First-principles data

Q: What does DD-RSH-CAM give for Si incorporated on the Te sublattice in Bi$_3$SbTe$_6$ (#166) (at the 6c lattice site of an ordered alloy, surrounded by 3 bismuth atoms averaging 3.07 Å from the site)?
A: The d$_{min}$(Si–Te), q = +4 is 2.59 Å, the magnitude of the Si displacement from its lattice site for defect charge +4 is 2.24 Å, the d$_{min}$(Si–Te), q = 0 is 2.65 Å, the magnitude of the Si displacement from its lattice site for defect charge 0 is 0.21 Å, the d$_{min}$(Si–Bi), q = -2 is 2.81 Å and the magnitude of the Si displacement from its lattice site for defect charge -2 is 0.20 Å.